Q: What does r2SCAN give for PtHgF6 [R-3]?
A: The V/N is 14.1 Å^3/atom.